HSE06 run on HZO (space group Pc), Ta substitutional on Hf neighboring a vacant Hf site, an ordered alloy, in its lowest form at each charge (remark: not checked against measurements) finished: formation energy change ΔE_form at the VBM for defect charge -1 and a -1.5% hydrostatic change in cell volume = -12 meV, formation energy change ΔE_form at the VBM for defect charge -1 and a +1.5% hydrostatic change in cell volume = -6 meV, change in defect formation energy at -2% biaxial strain in the (001) plane for charge state -1, with the Fermi level at the VBM = -303 meV, change in defect formation energy at +2% biaxial strain in the (001) plane for charge state -1, with the Fermi level at the VBM = 102 meV, change in defect formation energy at -1% strain under uniaxial stress along [100], charge state -1, Fermi level at the VBM = -91 meV, change in defect formation energy at +1% strain under uniaxial stress along [100], charge state -1, Fermi level at the VBM = 74 meV